crystal, case, theory, remark, initial-state Zn 1s binding energy relative to the average for zinc in the defect-free film [eV], "Zn 1s binding energy shift in the initial-state approximation, relative to the same atom without the defect [eV]"
amorphous In-Ga-Zn oxide (In:Ga:Zn = 2:1:3), "Zn atom (bonded to 4 O; 2.45 Å from the defect) at interstitial H (charge +1; as a hydroxyl; nearest metals Zn at 2.4 Å, In at 2.7 Å, In at 2.7 Å, Zn at 2.9 Å and Zn at 3.0 Å)", r2SCAN, "not checked against measurements; a learned potential made the glass; without the cell's charged background, about 0.2 eV higher per unit of positive charge; with the core hole its sign may differ", -0.10, 0.20
amorphous In-Ga-Zn oxide (In:Ga:Zn = 1:1:2), "Zn atom (bonded to 4 O; 3.77 Å from the defect) at an O vacancy with one H 3.7 Å away (charge -1; as H on metal; the missing O was bonded to 2 Ga and 1 Zn; the metals nearest to the vacant site are Zn at 1.4 Å, In at 1.9 Å, Zn at 2.3 Å, Ga at 3.0 Å and Zn at 3.3 Å)", r2SCAN, "not checked against measurements; a learned potential made the glass; metals trap two of the electrons, and in HSE06 such forms are almost never as stable as charge +1; without the cell's charged background, about 0.2 eV higher per unit of positive charge; with the core hole its sign may differ", -0.05, -0.22
amorphous oxide of Ga and Zn in the atomic ratio 1:2, "Zn atom (bonded to 4 O; 2.66 Å from the defect) at interstitial H (charge -1; as a hydroxyl; nearest metals Ga at 2.5 Å, Zn at 2.6 Å, Zn at 2.7 Å, Zn at 2.8 Å and Ga at 2.8 Å)", r2SCAN, "not checked against measurements; a learned potential made the glass; metals trap two of the electrons, and in HSE06 such forms are almost never as stable as charge +1; without the cell's charged background, about 0.2 eV higher per unit of positive charge; with the core hole its sign may differ", 0.18, 0.54
amorphous oxide of In and Zn in the atomic ratio 1:3, "Zn atom (bonded to 4 O; 2.99 Å from the defect) at interstitial H (charge -1; as H on metal; nearest metals Zn at 1.7 Å, Zn at 1.8 Å, Zn at 2.4 Å, Zn at 3.0 Å and Zn at 3.3 Å)", r2SCAN, "not checked against measurements; a learned potential made the glass; it may ionize in a larger cell; usually not the lowest form at this charge; without the cell's charged background, about 0.2 eV higher per unit of positive charge; with the core hole its sign may differ", 0.18, -0.02
amorphous In-Zn oxide (In:Zn = 2:1), "Zn atom (bonded to 4 O; 3.44 Å from the defect) at an O vacancy (charge 0; the missing O was bonded to 3 In and 1 Zn; nearest metals In at 1.7 Å, In at 2.2 Å, Zn at 2.3 Å, In at 2.7 Å and Zn at 3.4 Å)", r2SCAN, not checked against measurements; a learned potential made the glass; it may ionize in a larger cell; with the core hole its sign may differ, -0.19, 0.00
"InGaZnO₄ (amorphous, low density, 5.53 g/cm³)", "Zn atom (bonded to 4 O; to 5 O without the defect; 3.13 Å from the defect) at an O vacancy holding one H (charge -1; as H on metal; the missing O was bonded to 3 In and 1 Zn; nearest metals Zn at 2.1 Å, In at 2.3 Å, In at 2.5 Å, In at 2.5 Å and In at 2.8 Å)", r2SCAN, "not checked against measurements; a learned potential made the glass; it may ionize in a larger cell; metals trap two of the electrons, and in HSE06 such forms are almost never as stable as charge +1; without the cell's charged background, about 0.2 eV higher per unit of positive charge; with the core hole its sign may differ", -0.11, 0.00
amorphous oxide of In and Zn in the atomic ratio 1:5, "Zn atom (neighbours O at 1.87, 1.89 and 1.89 Å; nearest metal Zn at 2.86 Å; 2.53 Å from the defect) at an O vacancy (charge +2; the missing O was bonded to 1 In and 3 Zn; nearest metals Zn at 2.4 Å, Zn at 2.5 Å, Zn at 2.7 Å, Zn at 3.1 Å and In at 3.1 Å)", r2SCAN, "not checked against measurements; a learned potential made the glass; includes a lasting rearrangement of the glass; without the cell's charged background, about 0.2 eV higher per unit of positive charge; with the core hole its sign may differ", 1.05, 0.92
amorphous oxide of Ga and Zn in the atomic ratio 1:5, "Zn atom (bonded to 4 O and 1 H; to 4 O without the defect; 1.78 Å from the defect) at interstitial H (charge -1; as H on metal; nearest metals Zn at 1.7 Å, Zn at 1.8 Å, Zn at 2.8 Å, Zn at 3.3 Å and Zn at 3.4 Å)", r2SCAN, "not checked against measurements; a learned potential made the glass; usually not the lowest form at this charge; without the cell's charged background, about 0.2 eV higher per unit of positive charge; with the core hole its sign may differ", -0.02, -0.19
amorphous In-Ga-Zn oxide (In:Ga:Zn = 1:3:6), "Zn atom (bonded to 4 O; 2.28 Å from the defect) at interstitial H (charge +1; as a hydroxyl; nearest metals Zn at 2.3 Å, Zn at 2.4 Å, Zn at 2.5 Å, Ga at 2.8 Å and Zn at 2.8 Å)", r2SCAN, "not checked against measurements; a learned potential made the glass; without the cell's charged background, about 0.2 eV higher per unit of positive charge; with the core hole its sign may differ", 0.08, 0.43
amorphous oxide of Ga and Zn in the atomic ratio 1:1, "Zn atom (bonded to 4 O; 2.27 Å from the defect) at an O vacancy holding two H (charge 0; as two H on metals; the missing O was bonded to 2 Ga and 1 Zn; nearest metals Ga at 1.8 Å, Ga at 1.9 Å, Zn at 2.4 Å, Zn at 2.6 Å and Ga at 3.4 Å)", r2SCAN, not checked against measurements; a learned potential made the glass; includes a lasting rearrangement of the glass; with the core hole its sign may differ, 0.39, -0.04